At the r²SCAN level, Rb2Zn3GeAs4 [C222, orthorhombic] shows a density of states N(E) averaged over approximately EF ± 0.4 eV of 0.096 states/eV per atom. According to GGA-PBEsol, ordered Mg0.5Zn0.5F2 [P-42_1m, tetragonal] has a me* of 0.49 m₀. According to PBE+D3(BJ), an atomically thin sheet of Bi2Te3-type In2Te3 (2 monolayers) has a work function of 5.19 eV. According to PW91, neutral V_In (site 2 of 2) in In2AlAs3 [P3m1, trigonal] (supercell size: 24 atoms) has a calculated energy separation between the highest filled and lowest empty states of 0.000 eV. At the GGA-PBEsol level, the (110) surface of Heusler TiFe2Sn [Fm-3m] (6.3 Å film) shows a calculated band gap of 0.00 eV. According to r²SCAN, neutral V_Hf in HfNbC2 [P4/mmm, tetragonal] (supercell size: 32 atoms) has an average outward breathing displacement of the defect's nearest neighbours of 0.050 Å and a max. displacement of host atoms of 0.062 Å. At the GGA-PBEsol level, the (100) surface of Al2GaPAs2 [Imm2] (4.0 Å film) shows a CBM depth below vacuum of 3.75 eV. At the PET-OMAD-S+D3(BJ) (machine-learned potential) level, BiSbSe3 [R3m, rhombohedral] shows an E_f of -0.32 eV/atom.